DFT results

Formula; System; Method; Remark; Internuclear distance of the oxygen-silicon bond [Å]; Substrate–adsorbate bond distance d(O–Al) [Å]
amorphous SiO2 bearing 4.1 OH groups per square nanometer; "surface O atom (bonded to Si, and to Al of the adsorbate; 2.2 Å below the adsorbate-free surface's top heavy atom) beside reacted AlMe3 (split into C2H6Al (on O) and CH3 (on Si)), at a coverage of 0.69/nm²"; r2SCAN+rVV10; "one small patch, and a learned potential made the glass; the surface is metastable, as it has a lower form; other products may be lower"; 1.58; 1.75